First-principles data

Within DFT-PBEsol, AsCdGeP (space group R3m, No. 160) is found to have a density of states within about 0.2 eV of the Fermi level of 0.355 states/eV per atom.
Within DFT-PBEsol, a neutral Ga-on-Te antisite defect in a sheet of Ga4S2SeTe (32-atom cell, from the pure elements) (remark: doubtful) is found to have a formation energy of 2.12 eV.
the CClLa2 (11-20) surface (space group R-3m, No. 166) (3.8 Å film) was studied in DFT-PBE (remark: doubtful: it includes the strain energy of another functional's geometry), where its surface energy equals 0.84 J/m².
CHfOTi (space group R3m, No. 160) was studied in DFT-PBE, where its density of states within about 0.4 eV of the Fermi level equals 0.358 states/eV per atom.
Within MS2, the potassium lithium niobium oxide KLi4NbO5 (space group P-1, No. 2) (remark: doubtful: it includes the strain energy of another functional's geometry) is found to have a formation energy of -2.37 eV per atom.
Within DFT-PBEsol, Mg2SnGeO6 (space group Cm) is found to have a lattice constant a of 12.80 Å, a lattice constant b of 3.148 Å, a lattice constant c of 5.994 Å, a density of 4.718 g/cm³, a mean distance to the nearest neighbour of 1.872 Å and a mean distance from Sn to its 6 nearest neighbours of 2.096 Å.
The (100) face of hafnium niobium nitride Hf3NbN4 (space group C2/m, No. 12) (15.5 Å film) was studied in DFT-PBE, where its work function equals 4.07 eV.
ordered Cd0.2Zn0.8O (space group Cm, No. 8) was studied in PBE+D4, where its hole mass (harmonic mean over directions) equals 0.218 m_e.